Co4Fe3Ni5 (P2/m) | TM | mean density of states in a window of roughly ±0.4 eV centred on E_F: 0.742 states/eV per atom | spin polarization P close to the Fermi level: -52.50 % | largest local magnetic moment (spin contribution): 2.801 μ_B
GeIr2Mg4Si (P-6m2), Al_Ge center, 1 of 4 replaced | hybrid DFT (HSE06) | mean density of states in a window of roughly ±0.4 eV centred on E_F: 0.249 states/eV per atom
Ta2Zn3Al3 (Pmmm), neutral Zn-on-Al antisite (site 2 of 3), 32-atom cell, from the pure elements | r2SCAN+rVV10 (remark: doubtful: it includes the strain energy of another functional's geometry) | defect formation energy: -0.05 eV
MgPd2 (Pnma), (010) surface, 8.2 Å film | DFT-LDA | mean density of states in a window of roughly ±0.2 eV centred on E_F: 0.297 states/eV per atom
Al6Cu3Ni2Pt (Fmm2), Fe_Al center (next to 6 Al, 2 Cu, 4 Ni and 2 Pt), 1 of 12 replaced | BEEF-vdW | mean density of states in a window of roughly ±0.4 eV centred on E_F: 0.356 states/eV per atom | spin polarization P close to the Fermi level: -21.54 % | total magnetization of the cell: 3.164 μ_B | largest local magnetic moment (spin contribution): 2.755 μ_B
CSc5Se4 (I4/m) | DFT (PBEsol) | mean density of states in a window of roughly ±0.4 eV centred on E_F: 0.463 states/eV per atom
Hf5S2Se10Zr (P1) | HSE06+D3 | energy of mixing ΔE_mix (reference states: Zr3SSe5 and Hf3SSe5, both in space group P31m): 0.430 meV atom⁻¹
AsIn5P2Sb2 (Imm2), (100) surface plane, 4.4-Å-thick slab | hybrid DFT (HSE06) | conduction band minimum below the vacuum level: 3.40 eV
Sc2TiAs3 (I4/mmm) | hybrid DFT (HSE06) | calculated band gap E_g: 0.00 eV
Ba2CuPoO6 (Fm-3m), neutral Cu-on-Po antisite, 40-atom cell, from the pure elements | WC (remark: doubtful) | defect formation energy: 2.51 eV
Ga3PtSr (C2/c), Si_Ga center (5-fold site), 1 of 18 replaced | HSE12 | mean density of states in a window of roughly ±0.4 eV centred on E_F: 0.239 states/eV per atom
CsPo (P63/mmc), (11-20) surface, 9.3 Å film | PET-MAD-S 1.6 (machine-learned potential) | E_surf: 0.24 J m⁻²